Task: estimate the DFT-r2SCAN result for Y3Hf3CoTe2 in P-62m.
Answer: ωp 2.21 eV, RMS Fermi velocity 2.39 ×10⁵ m/s, ρ·λ 25.6 ×10⁻¹⁶ Ω m², minimum plasma energy ħω_p 1.45 eV, largest principal plasma frequency 3.22 eV and ρλ along the most favorable axis 12.2 ×10⁻¹⁶ Ω m²

Q: What does r2SCAN+U give for BaNiRu2O8 in C2/m?
A: The G is 18.3 GPa, the Young's modulus is 47.7 GPa, the Poisson ratio (ν) is 0.31, the density is 4.73 g/cm³, the modulus of hydrostatic compression is 32.9 GPa and the universal elastic anisotropy index is 4.4.